Calculated properties

crystal	space group	system	theory	remark	surface formation energy [J m⁻²]
Sr2NiCu	R3m	(11-20) surface, 8.3 Å film	WC	doubtful: it includes the strain energy of another functional's geometry	0.97
(100) N2SrTi surface	P4/nmm	9.6 Å slab	vdW-DF3-opt2	doubtful: it includes the strain energy of another functional's geometry	1.46
(110) CrTi2Zn surface	P4/mmm	6.5 Å slab	vdW-DF2	doubtful: it includes the strain energy of another functional's geometry	1.94
(10-10) Ni2PtZn3Zr3 surface	P-62m	12.0 Å slab	HISS	doubtful: it includes the strain energy of another functional's geometry	2.21
perovskite LuGaO3	Pnma	(100) surface, 11.0 Å film	MACE-MPA-0 (machine-learned potential)	-	1.26
(001) Ga2Ge4Ir4Sr surface	I-42m	13.4 Å slab	HISS	doubtful: it includes the strain energy of another functional's geometry	2.04
Y6AsN2S2	C2/m	(110) surface, 5.3 Å film	HSE	doubtful: it includes the strain energy of another functional's geometry	1.08
(110) Cu7Rh3 surface	C2/m	14.1 Å slab	HSE	doubtful: it includes the strain energy of another functional's geometry	1.77
(110) InScYZn surface	F-43m	7.5 Å slab	LDA	doubtful: it includes the strain energy of another functional's geometry	1.27
(100) MgPb2SSe2 surface	Imm2	10.2 Å slab	GGA-PBEsol	-	0.63
MgHfNi2Bi2	I-42d	(110) surface, 4.4 Å film	HISS	doubtful: it includes the strain energy of another functional's geometry	1.14
(101) La2Sb surface	P4/nmm	8.2 Å slab	HSE	doubtful: it includes the strain energy of another functional's geometry	0.94
(111) CrRh3 surface	Pm-3m	4.3 Å slab	r²SCAN+rVV10	doubtful	2.50
(10-11) AlB2-type B2Ti surface	-	8.1 Å slab	HSE	doubtful: it includes the strain energy of another functional's geometry	3.38
(100) Ag3BaIn surface	I4mm	10.0 Å slab	GGA-PBEsol	-	0.70
V5RhPt4	P4/mmm	(101) surface, 10.6 Å film	r²SCAN	doubtful: the cell, or its vacuum, may be too small for this result	2.70